Computed values

When the pre-reaction complex for the gas-phase abstraction reaction W(CH3)6 + H → W(CH2)(CH3)5 + H2 (2S+1 = 2) is calculated with ωB97X-D3(BJ), the carbon–hydrogen distance for the bond that the reaction cleaves is 1.10 Å, the C-H Mayer bond order (bond broken by the reaction) is 0.96, the H–H distance (bond formed in the reaction) is 3.15 Å and the H–H Mayer bond order (bond formed in the reaction) is 0.00.
We ran HSE06 on H interstitial close to the Si(001)/HfSiO4 interface (0.2 Å into the amorphous HfSiO4 from interface 2, the lower (001) face of Si against HfSiO4, bonded to 2 Si at charge +1, bonded to 1 Si at charge -1) (remark: one site in one model; this method missed its lab check) and found that its effective correlation energy U_eff at charge state 0 is 0.24 eV.
We ran HSE06 on a chlorine dopant on a carbon site complexed with a beryllium dopant on a silicon site (Cl_C–Be_Si) in 4H-silicon carbide (4H polytype, charge 0, spin 1/2, on the hexagonal site of C and the quasi-cubic site of Si, about C1 symmetry, nucleus: C with 4 Si at 1.86 to 1.90 Å, 4.38 Å from the atom with the most spin) and found that its A_iso(¹³C) is 26.9 MHz, its axial component b of the carbon-13 hyperfine tensor (A∥ = a + 2b) is 0.99 MHz, its atomic spin population (Voronoi partitioning) is 0.013 electrons, its net s-electron spin within the atom's projector augmented-wave sphere is 0.004 electrons and its p-orbital spin population in the atom's PAW sphere is 0.005 electrons.
When the aqueous cleavage of the Si-O bond of Si(OH)3-OAl(OH)3⁻ (a cluster model of a silicate of Al) by OH⁻ (3 further explicit waters, etchant at 1 mol/L, associative path) is calculated with LC-ωPBE-D3(BJ)/SMD//B3LYP-D4 (remark: this method missed its lab check; continuum solvation is poor at so high a charge; the metal has fewer neighbors than in many solids, so may react far more easily than its film; the metal may hold too few waters; forms with a further bridge, which can be much lower, were left out), the Gibbs free energy barrier at 25 °C (largest rise from the reactants or any preceding minimum) is 73.3 kJ mol⁻¹ and the log10 of the Eyring rate constant per bond (s⁻¹) at 25 °C and 1 M etchant is -0.1.
When a Zn atom (neighbours O at 1.88, 1.93, 2.04 and 2.09 Å; nearest metal Zn at 2.81 Å) in amorphous In-Zn oxide (In:Zn = 1:5) (defect-free, quenched sample 5) is calculated with HSE06 ΔSCF on r2SCAN geometries (remark: not checked against measurements; a learned potential made the glass), the Zn 2p core-level binding energy shift relative to the Zn average in the defect-free film is 0.25 eV.
We ran PBEsol on HSE06 geometries on Hf on Al's site next to interstitial H in alpha-Al2O3 (space group R-3c) (charge -1, spin 1/2, about C1 symmetry) and found that its total spin population on the Al atoms is 0.13 electrons, its total spin population on the H atoms is 0.06 electrons, its total spin population on the Hf atoms is 0.47 electrons and its total spin population on the O atoms is 0.35 electrons.
We ran PBEsol on r2SCAN+rVV10 geometries on perovskite BaTiO3 with 2 In for Ti and 1 O vacancy in 8 formula units (lowest arrangement found, stress-free, space group P1, pseudocubic axes a ≤ b ≤ c) (remark: not checked against measurements) and found that its avg. Ti Born effective charge (BEC, aa component) is 5.69 e, its average Born dynamical charge of Ti along b is 5.70 e, its mean Ti Born charge Z* parallel to the c axis is 5.03 e, its avg. O Born effective charge (BEC, aa component) is -2.79 e, its average Born dynamical charge of O along b is -2.79 e and its mean O Born charge Z* parallel to the c axis is -2.67 e.
We ran PBE0-D3(BJ)/SMD//B3LYP-D4 on the reaction of F⁻ with the SiH2(SiH3)–Br cluster model of halogen-etched Si that breaks the Si–Br bond in water (3 extra explicit H2O, [etchant] = 1 M, associative pathway) (remark: this method missed its lab check; no saddle was found, so a constrained structure stands in for it) and found that its Gibbs free energy of TS2 (Si–Br bond cleavage) relative to the separated reactants at 25 °C is -23.8 kJ mol⁻¹.
When Mo(C6H6)(CO)3 adsorbed on Mo(110) with a precoverage of 1.7 C6H6 nm⁻² (lateral cell area: 1.75 nm²) is calculated with rev-vdW-DF2 (remark: this method missed its lab check on clean surfaces), the adsorption energy (negative values indicate binding) is -5.40 eV.
When cleavage on the (111) plane of GaP (space group F-43m) (cut between atomic planes 2.36 Å apart, with Ga outermost on one side and P on the other) is calculated with r2SCAN, the areal density of broken bonds is 7.8 per nm² and the longitudinal elastic constant normal to the plane is 186 GPa.
When the gas-phase dissociative electron attachment e⁻ + AlBr3(py) → AlBr2(py) + Br⁻ (py: pyridine) is calculated with CCSD(T)//ωB97X-D3(BJ) (remark: not checked against measurements), the Eth (thermochemical, 0 K) is 1.31 eV.
We ran PBEsol on HSE06 geometries on a technetium dopant on a titanium site (Tc_Ti) in rutile titanium dioxide (charge +1, spin 1, about C2 symmetry, nucleus: Tc with 6 O at 1.85 to 2.04 Å, part of the defect and with the most spin) and found that its atomic spin population (Voronoi partitioning) is 1.342 electrons.